Simulation summary

## SiGe₃C₄ (space group P-43m)
HSE06@PBE results
calculated electronic band gap: 2.5 eV

## GaAlS₃ (space group C2/m)
PBEsol results
formation energy from the elements: -0.8 eV atom⁻¹